Within r2SCAN, CaZnBiH (P3m1) (remark: doubtful) is found to have an average ε$_∞$ of 12.74 and a polarization-averaged long-wavelength refractive index of 3.569. antiperovskite Mn$_4$N (Pm$\bar{3}$m, cubic) (+1.5% uniaxial strain along [001], other dimensions held) was studied in r2SCAN, where its density of states within about 0.2 eV of the Fermi energy equals 0.843 states/eV per atom, its DOS spin polarization near E$_F$ equals -66.14 %, its highest spin magnetic moment among all atomic sites equals 3.980 Bohr magnetons, its E$_{strain}$ equals 1.539 meV/atom and its uniaxial stress (tension positive) equals 2.423 GPa. Experimentally, unstrained Mn4N (perovskite type, Pm-3m) has an ordered moment of 0.9 μB (for Mn, Mn(f) site, antiparallel to Mn(e)). Ag1 I2 Li4 N1 (Immm, orthorhombic) was studied in rev-vdW-DF2, where its V/N equals 21.5 Å³/atom. Within r2SCAN+SOC, C1 N1 Nb2 Ru2 (Imm2, orthorhombic) (remark: doubtful: it includes the strain energy of another functional's geometry) is found to have a heat of formation of -0.24 eV/atom. YAgTeSe (Cmm2) was studied in r2SCAN, where its harmonic average of the effective mass of holes over crystal directions equals 0.485 mₑ, its highest zone-center phonon frequency of the computed cell equals 183.4 cm⁻¹ and its mixing energy relative to YAgSe$_2$ and YAgTe$_2$ in the P$\bar{4}$21m structure equals 10.69 meV/atom. Within r2SCAN, Al2 As1 In2 N2 P1 (Pmm2, orthorhombic) is found to have a lowest optical phonon frequency at Γ (imaginary shown as negative) of 87.33 cm⁻¹. TiAg2Zn (I4/mmm) was studied in PBEsol (remark: without LO-TO splitting), where its highest Γ-point phonon frequency equals 216 cm⁻¹. CaLa2Hg3 (P4/mmm) was studied in HSE06, where its heat of formation equals -0.59 eV/atom.